## an uncharged 180° domain wall in an NbOI2-type monolayer of NbOClBr (Cl above, Br below), started within a pair of chains, two walls per 4 cells
PBEsol results
remark: not checked against measurements; the wall may be at a saddle, and functionals differ widely
wall line energy γDW (negative values indicate a preference for stripes): 0.73 meV/Å
wall width from the steepest gradient between rows: 3.1 Å
peak polar displacement between the walls normalised to that of the uniformly polarised layer: 1

## the reaction Al(CH3)2Cl* → Al(CH3)2* + Cl* on Al-terminated D023-ZrAl3(110)
harmonic transition-state theory on r2SCAN+rVV10//rev-vdW-DF2 results
remark: the same calculation in rev-vdW-DF2 missed its lab check on barriers
log10(kf/s⁻¹) at 200 °C: 11.2
log10(kf/s⁻¹) at 300 °C: 11.5
log10(kf/s⁻¹) at 400 °C: 11.6
common logarithm of the rate constant of the back reaction in s⁻¹ per site, at 300 °C and unit coverages: 11.4
log₁₀ of the surface reaction probability per collision from the gas phase at 300 °C: 0.0

## process HF + GeF2(OH)(OSiH3) → SiH3(OH) + GeF3(OH) in the aqueous phase, undissociated molecules at 1 mol/L in pure water, no explicit solvent
ωB97M-V/SMD//B3LYP-D4 results
remark: checked against only a few measurements; the continuum hydrates HF too weakly
free-energy change ΔG from reactants to products at 25 °C: -11.1 kJ/mol
electronic reaction energy: -5.5 kJ/mol

## α-gallium(III) nitride, manganese on the gallium site next to zinc on the gallium site, charge -1, spin 2, about Cs symmetry, nucleus: Ga with 4 N at 1.95 Å, 3.2 Å from the atom with the most spin, mean of 2 alike
DD-PBE0 on HSE06 geometries results
remark: the isotropic part lacks core polarization
isotropic hyperfine parameter a(⁶⁹Ga): 9.47 MHz
⁶⁹Ga anisotropic hyperfine parameter b (A∥ = a + 2b): 0.69 MHz

## CHCHCHC* dissociation to CCHCHC* + H* at the (100) surface of iridium
rev-vdW-DF2 results
remark: this method missed its lab check
ETS − EIS, with the adsorbed reactant as initial state: 0.56 eV

## the reaction SiH2Cl2* → SiH2Cl* + Cl* on Ni/Si-terminated NiSi(111) precovered with 1.7 CH2CHCH2 per nm², 1.16 nm² cell
optB88-vdW//rev-vdW-DF2 results
remark: not checked against measurements
surface reaction energy ΔE, each adsorbate in its own cell: -1.38 eV

## SiOₓ (amorphous, x = 1.75, cell formula Si40O70), reaction Si-Si + HCl → Si-Cl + H-Si of one molecule with one Si-Si bond, at one 2.29 Å bond picked as typical, with the attacked Si bonded to 3 O and 1 Si, and the leaving Si to 3 O and 1 Si at angles of 108°, 109° and 111° to the bond, with the molecule beside it, before it reacts
r2SCAN+rVV10 results
remark: the glass is a bond-switching model
Si···Si separation between the attacked centre and the departing atom: 2.29 Å
r(Si_attacked–Cl_molecule): 3.83 Å
Cl(molecule)–H(transferred) distance: 1.29 Å
internuclear distance r from the migrating H to the leaving-group Si: 3.63 Å

## Si(110):H (1 H per top Si), etch step (*Si)(*SiH)2Si• + Br2(g) → (*Si)(*SiH)2SiBr + Br(g) (the dangling bond taking Br from Br2), 1.25 nm² cell
HSE06-D3(BJ)//r2SCAN+rVV10 results
remark: not checked against measurements
desorption energy E_des of the volatile product: 0.46 eV